DFT results

At the r²SCAN level, a chalcopyrite silver gallium sulfide(1 0 1) slab (Ag-terminated, with S beneath, from the bulk band edges) shows an electron affinity χ of 4.2 eV.
At the HSE06 level, a tetragonal BaYFe2O5(1 0 3) slab (P4/mmm, no. 123) (terminated by 0.5 O (out of YO), with O, Ba and Fe beneath, from the bulk band edges) shows an electron affinity χ of 1.8 eV.
According to HSE06, an orthorhombic HgCdTe2(0 1 0) slab (Pmn2_1, no. 31) (terminated by half a layer of HgTe, with HgTe beneath, from the bulk band edges) has an electron affinity χ of 4.7 eV.
At the r²SCAN level, the (11-20) facet of hexagonal Fe(IO3)3 (iron(III) iodate) (P6_3, no. 173) (terminated by half a layer of Fe, with O beneath, from the bulk band edges) shows an electron affinity χ of 5.5 eV.
According to r²SCAN, a triclinic Ba2UO2(PO4)2(0 1 -1) slab (P-1, no. 2) (O-terminated, with 2 O beneath, from the bulk band edges) has an electron affinity χ of 4.4 eV.
According to r²SCAN, a tetragonal Ca3BN3(1 1 0) slab (P4/mmm, no. 123) (Ca3BN3-terminated, with Ca3BN3 beneath, from the bulk band edges) has an electron affinity χ of 1.7 eV.
According to HSE06, a triclinic C7H9Cl4Hg2NO(1 0 0) slab (P-1, no. 2) (H2Cl-terminated, with CCl, H, C, C, N and Hg2C3H3 beneath, from the bulk band edges) has an electron affinity χ of 3.6 eV.
According to r²SCAN, a β-lutetium pyrosilicate(1 1 1) slab (O-terminated, with LuO beneath, from the bulk band edges) has an electron affinity χ of 1.4 eV.